DFT results

We ran DFT-HSE06 on the (11-20) surface of AuHf4N2Zn [P-6m2] (slab thickness = 8.0 Å) and found that its density of states within about 0.2 eV of the Fermi level is 0.377 states/eV per atom.
We ran N12 on the (0 1 0) surface of BTe4Zr4 [C2/m] (slab thickness = 5.6 Å) and found that its density of states within about 0.2 eV of the Fermi level is 0.466 states/eV per atom.